Calculated properties

Crystal  System  Functional  Remark  Enthalpy change of the reaction at 298 K [eV]
net deposition reaction MoCl$_5$ (g) + 5⁄2 SiH$_4$ (g) -> Mo (s) + 5⁄2 SiCl$_2$ (g) + 5 H$_2$ (g)  -  ωB97M(2) with measured sublimation enthalpies  the same calculation in ωB97M-V missed its lab check  -0.74
reaction Ru(C6H6)(tmm)(g) + 11/2 O2(g) → Ru(s) + C6H6(g) + 4 CO2(g) + 3 H2O(g)  tmm: trimethylenemethane  ωB97M(2) with measured sublimation enthalpies  the same calculation in ωB97M-V missed its lab check  -25.12